Calculated properties

compound & symmetry & system & theory & frequency below which heat is carried in 100 nm grains (50%) [cm-1] & frequency below which heat is carried in 100 nm grains (90%) [cm-1] \\
\hline
LaMoN$_3$ & R3c & for T = 600 K & DFT (r2SCAN) & 79 & 399 \\